| formula | space group | case | lab value | functional | calculated band gap [eV] |
|---|---|---|---|---|---|
| Hf5Mn4Ru | P4/mmm | (110) face, 4.4 Å thick film | - | DFT-r2SCAN | 0.00 |
| BaZn2AlSn | I4mm | (100) surface, 4.6 Å film | - | HSE12+SOC | 0.00 |
| MgNiO3 | Pnma | (001) face, 4.9 Å thick film | - | DFT-PBEsol | 0.30 |
| LuOF | R-3m | - | - | DFT-r2SCAN | 5.73 |
| CrB-type MnB | - | - | MnB (Pnma): band gap 0 eV (a metal, no gap) | r2SCAN+rVV10 | 0.00 |
| InGaBi2 | C2/m | (110) face, 8.5 Å thick film | - | HSE12s | 0.00 |
| InGa5Sb3Bi2As | Pmm2 | - | - | DFT (LDA) | 0.00 |
| ScHfP2 | I4_1/amd | (110) face, 5.5 Å thick film | - | DFT (LDA) | 0.00 |